[r2SCAN] Ca2NiRhGe4 (Amm2): volume = 18 Å³/atom
[r2SCAN+rVV10] C18H12O6Si (P-1, triclinic): electron density of states mass = 14 m_e, effective density of conduction states at 300 K = 1.3e+21 per cm³, distance to the next conduction band = 0.09 eV, hole mass = 9.0 m_e, hole density of states mass = 8.5 m_e, effective density of valence states at 300 K = 6.2e+20 per cm³
[r2SCAN] La2Ni2Ga3Sn (Cmmm, orthorhombic): interband ε2 (3 eV) = 10, interband ε2 (5 eV) = 8.6
[r2SCAN] ScZr4N4 (I4/m, tetragonal): states at the Fermi level per eV per atom of its element (Sc 3d) = 0.63, states at the Fermi level per eV per atom of its element (Zr 4d) = 0.52, states at the Fermi level per eV per atom of its element (N 2p) = 0.11
[r2SCAN] LaPt4In (F-43m, cubic): states at the Fermi level = 0.47 per eV per atom
[r2SCAN] Ba3Zn3Ga2 (Cmcm, orthorhombic): bulk modulus = 28 GPa
[r2SCAN] Sr3RhCu (P21/m): shear modulus = 12.6 GPa, Young's modulus = 32.1 GPa, Poisson ratio = 0.28, density = 4.48 g/cm³, hydrostatic bulk modulus = 21.7 GPa, universal anisotropy index = 3.2
[HSE06] C14H20Co3N22O10 (P-1, triclinic): computed least direct gap = 3.94 eV